DFT results

wurtzite GaN in P63mc, Ca on Ga's site next to Si on Ga's site, charge 0, atom: Ca with 4 N at 2.21 to 2.26 Å, part of the defect
functional: HSE06 ΔSCF on r²SCAN geometries
remark: such values missed their lab check, which had only other elements
core-level Ca 2p binding-energy shift (relative to Ca on Ga's site at charge -1): 0.55 eV

α-calcium fluoride, H–La complex ($\mathrm{H_{i}}$–$\mathrm{La_{Ca}}$), charge 0, atom: Ca with 8 F at 2.34 to 2.42 Å, 2.7 Å from the defect
functional: HSE06 ΔSCF on r²SCAN geometries
remark: such values missed their lab check, which had only other elements
core-level Ca 2p binding-energy shift (relative to the perfect crystal): -0.15 eV